Computed values

## SnGeSi8 in P1, neutral Si vacancy (site 2 of 8), 30-atom cell
HSE06 results
computed gap between the highest occupied and lowest unoccupied levels: 0.000 eV

## HgCu₂GeSSe₃ in Cm, monoclinic
PBEsol results
computed gap between the highest occupied and lowest unoccupied levels: 0.000 eV

## Ag₂CaBaAs₂ in P3̄m1, trigonal, Zn substituting for Ag, 12.5% Zn doping
HSE06 results
computed gap between the highest occupied and lowest unoccupied levels: 0.000 eV
computed widest band gap in the vicinity of the Fermi level: 0.219 eV

## Ti₂La₂SiO₉ in C2/m, monoclinic, vanadium substituting for Ti (site 1 of 2), substituted fraction x = 1/4
r²SCANh results
computed gap between the highest occupied and lowest unoccupied levels: 1.547 eV
max. atomic spin moment m_s: 0.961 μ_B

## L12 SnPd₃, Ca substituting for Pd, substituted fraction x = 1/24
optB88-vdW results
computed gap between the highest occupied and lowest unoccupied levels: 0.000 eV

## hexagonal WSi₂, S substituting for Si, 16.7% S doping
PBEsol results
computed gap between the highest occupied and lowest unoccupied levels: 0.000 eV

## AlIn₅P₄Sb₂ in Pmm2, orthorhombic, neutral Sb antisite on the In site (next to 2 P and 2 Sb), 24-atom host supercell
DD-PBE0 results
remark: doubtful: the step to a band edge, which was taken from another method's bands, may not hold here
computed gap between the highest occupied and lowest unoccupied levels: 0.137 eV

## Al₆In₂P₅As₃ in P3m1, trigonal, neutral P vacancy defect (site 3 of 5), 48-atom host supercell
HSE06 results
computed gap between the highest occupied and lowest unoccupied levels: 0.000 eV
max. atomic spin moment m_s: 0.110 μ_B